At the DFT (PBEsol) level, cubic Ti₂Co₆B (111) in Fm-3m, #225 (thickness t = 4.2 Å) shows a N(E) within ~0.2 eV of EF of 1.299 states/eV per atom, a spin polarization around the Fermi energy of -62.38 % and a largest on-site spin moment of 0.897 μB.